| Compound | Space group | Case | Method | Result |
|---|---|---|---|---|
| N4 Ta1 Ti3 | Pm$\bar{3}$m | - | PBEsol + spin-orbit coupling | temperature coefficient of resistivity at 300 K 0.40 % per K; volume resistivity at 77 K 2.1 μΩ-cm; 300 K resistivity of a 8 nm line along the most conductive of the three axes 23 μΩ-cm; current-weighted electron mean free path at 300 K 3.0 nm; Drude relaxation time at 300 K 3.5 fs; electronic thermal conductivity κ$_e$ at 300 K estimated using the Wiedemann-Franz law 38 W/mK |
| B1 O5 Si1 Y1 | P3$_1$ | T = 300 K | r2SCAN | force from third-order IFCs as % of that from second-order IFCs at classical thermal displacements 12; percentage of the inverse lifetime of heat-carrying phonons due to four-phonon collisions 9; percentage of κ$_{lat}$ carried by phonon coherences 14 |
| Ba2 In1 Te5 Y1 | Cmc2$_1$ | - | r2SCAN+rVV10 and r2SCAN | stiffness matrix element C$_{44}$ 14.6 GPa; stiffness matrix element C$_{55}$ 29.4 GPa; stiffness matrix element C$_{66}$ 19.3 GPa |
| F7 Si1 Y1 | P2$_1$ | - | r2SCAN | Fröhlich coupling constant α for electrons 13.3; α$_h$ 19.0; average LO phonon energy 62 meV |